{"compound": "nitrogen incorporated in place of oxygen in the amorphous InGaZnO4 network", "system": "at an O site originally bonded to Zn at 1.97 Å, Ga at 2.01 Å, In at 2.11 Å, In at 2.54 Å", "method": "DD-PBE0", "remark": "a learned potential made the glass; not checked against measurements, and a related check on crystals missed; a single hole may be bound too weakly; one site in one model", "effective correlation energy U [eV]": 0.28}
{"compound": "polar-face SiO2/4H-SiC structure with one Si atom near the interface replaced by C", "system": "0.8 Å into the 4H-SiC from interface 1, the Si face, (0001), of 4H-SiC against SiO2, at a site bonded to 3 C + 1 O", "method": "DFT-HSE06", "remark": "one site in one model; includes a wider rearrangement of the stack; its depth differs with its charge; this method missed its lab check", "effective correlation energy U (charge +1) [eV]": -0.68, "effective correlation energy U (charge 0) [eV]": 2.85}